With r2SCAN+rVV10 shifted to the HSE06 gap, we obtain for HgNa2GeS4 in I-4, no. 82 a refractive index at long wavelengths of 2.19, an electronic permittivity of 4.81, a refractive index at 589 nm of 2.32, a birefringence at long wavelengths of 0.067, a birefringence at 589 nm of 0.055 and a Abbe number of 12.